DFT results

Calculations on MgHgSe2 (space group #115) with r2SCAN + SOC yield a spin-orbit split-off energy of 0.32 eV, a SOC-induced valence-band spin splitting of 5 meV, a spin-splitting parameter α of the valence band of 0.32 eV Å, a conduction-electron spin splitting of 0.00 meV and a linear spin-splitting coefficient of the conduction band of 0.11 eV Å.